Computed values

With HSE06, we obtain for Co on Hf's site in free-standing monolayer 1T-HfS2 (remark: a charge is only barely stable; such values missed their lab check) a charge-state transition level (0/+) referenced to the VBM of 0.12 eV, a charge-state transition level (0/+) under the CBM of 2.06 eV and a Fermi-level position of the +1/0 charge-state transition, with the vacuum level as zero of -6.94 eV.